| compound | symmetry | case | theory | average volume per atom [Å3/atom] |
|---|---|---|---|---|
| RaSr2PdO5 | #71 | +1.6% [010] uniaxial strain | PET-MAD-S 1.6 (machine-learned potential) | 15.8 |
| Ba3Au2P4 | #12 | - | rev-vdW-DF2 | 25.4 |
| In2Ga3P5 | Imm2 | - | GFN1-xTB (tight binding) | 23.6 |
| fcc Ar | #225 | - | HSE06+D3 | 43.0 |
| CuInSb | I4mm | - | r²SCAN+D3(BJ) | 20.9 |
| WRuCu | I4mm | - | AM05 | 13.4 |
| Al4N2AsBi | #156 | 10 GPa | r²SCAN | 15.2 |
| ScSiIO6 | #149 | - | MACE-MPA-0 (machine-learned potential) | 10.8 |